Simulation summary

compound	system	method	remark	result
α-cristobalite SiO2(101) surface with a single-silanol density of 4.9 nm⁻²	reaction O-Ni(dmamp)* + H2O → O-Ni(OH)* + Hdmamp (co-reactant's ligand exchange; following O-H* + Ni(dmamp)2 → O-Ni(dmamp)* + Hdmamp; the grafted Ni is bonded to one O and one OH of the surface; dmamp = 1-dimethylamino-2-methyl-2-propoxo), 1.63 nm² surface cell	rev-vdW-DF2//r2SCAN+rVV10	r2SCAN+rVV10 missed its lab check on barriers; a lower path may exist; a spin crossing wasn't calculated; the reference surface isn't in its lowest form; the reference surface relaxed to a lower form	activation barrier (from the adsorbed state) 0.38 eV; reverse barrier (from the adsorbed products) 0.14 eV; overall barrier (largest rise from any state to a later one, desorption included) 2.12 eV
H-covered Ge(111)	reaction SnCl2(g) + H* → SnHCl2* (insertion in a surface bond) at a surface Ge atom, 1.25 nm² cell	rev-vdW-DF2//r2SCAN+rVV10	not checked against measurements	activation barrier (from the adsorbed state) 1.31 eV; transition-state energy (relative to the separated reactants) 0.82 eV; reverse barrier 1.24 eV; overall barrier (largest rise from any state to a later one) 1.31 eV
β-Si3N4(0001) with 6.0 NH2 and 6.0 NH per nm²	reaction N-H* + SiMe2Cl2 → N-SiMe2Cl* + HCl (first ligand exchange), 1.50 nm² cell	HSE06-D3(BJ)//r2SCAN+rVV10 with a ωB97M-V cluster correction	r2SCAN+rVV10 missed its lab check on barriers	activation barrier (from the adsorbed state) 0.68 eV; transition-state energy (relative to the separated reactants) 0.17 eV